Formula; Space group; Method; Reuss bulk modulus KR at room temperature (r2SCAN) [GPa]
Sc3Be8P8; P-3m1, #164; r2SCAN, Reuss's bound at 300 K; 92.3
Li3In; Fm-3m; r2SCAN, Reuss's bound at 300 K; 22.5